PBEsol gives HfTaSi₂AsSe (space group P4mm) a modulus of elasticity in shear of 98 GPa and an E of 240 GPa.
phonons alone in r2SCAN, at 300 K predicts that CaMgZn4Al4Ge4 (space group P3m1) has a r2SCAN electron mean free path at 300 K of 20.8 nm.
r2SCAN gives the (103) surface of LiRhGeO4 (space group Imma) (remark: may be polar) a surface energy per unit area of 1.53 J m-2.
r2SCAN, from the optical spectrum gives CaCu3Se3 (space group P63/mmc) a free-carrier plasma frequency ωp of 2.61 eV.
r2SCAN gives Cs8Ag (space group I4/m) a volumetric mass density of 2.11 g/cm^3, an E_coh of 0.87 eV atom⁻¹ and a N(EF) of 0.936 per eV per atom.
r2SCAN gives BeCr₂S₄ (space group Fd3̄m) a volumetric mass density of 3.53 g/cm^3, an energy relative to the most stable decomposition products of -9 meV atom⁻¹ and an E_coh of 4.33 eV atom⁻¹.
r2SCAN predicts that a (0001)-oriented surface of TaNb₂Mo₃ (space group P3̄m1) has a surface energy per unit area of 3.08 J m-2.
r2SCAN gives AgGa₂Si₂AsP₄ (space group C2) a calculated E_gap of 0.83 eV.
phonons alone in r2SCAN, at 300 K predicts that MgB₂C (space group Amm2) (spin-orbit: if heavy) has a resistivity due to electron-phonon scattering at 300 K of 15.50 μΩ-cm and an electron mean free path λ at 300 K (r2SCAN, with any SOC correction) of 20.5 nm.
HSE06 gives Ni6SiO8 (space group Fm-3m) a calculated lowest direct bandgap of 5.06 eV, a volumetric mass density of 5.97 g/cm^3 and an energy relative to the most stable decomposition products of 7 meV atom⁻¹.
r2SCAN+rVV10 predicts that BaSrPH (space group C2/m) has a calculated lowest direct bandgap of 1.18 eV.
r2SCAN gives Sc₃As₂Te (space group P6₃/mmc) a magnetization M of 0.00 μ_B/atom.